Calculated properties

With r2SCAN+rVV10, we obtain for the etch step *ZnF + HCl(g) → *ZnF-Cl + H (on 1 F), where Cl is shared with Zn (HCl splitting its H-Cl bond) on wurtzite ZnO(0001), fluorinated, bridging F at 5.6 nm⁻² (Zn site with starting neighbours O 1.93 Å, O 1.93 Å, O 1.94 Å, F 2.07 Å, cell area 1.08 nm²) (remark: the polar slab has an unscreened field) a length of the new Zn-Cl bond in the product of 2.54 Å.